First-principles data

Within G0W0@r2SCAN, before the exciton, orthorhombic strontium stannate (Pnma) is found to have a calculated G₀W₀ quasiparticle gap (excitonic effects neglected) of 4.08 eV.
Within G0W0@r2SCAN, before the exciton, Ba2BiScO6 (Fm-3m) is found to have a calculated G₀W₀ quasiparticle gap (excitonic effects neglected) of 3.83 eV.
AlSbO3 (R-3) was studied in G0W0@r2SCAN, before the exciton, where its calculated G₀W₀ quasiparticle gap (excitonic effects neglected) equals 4.98 eV.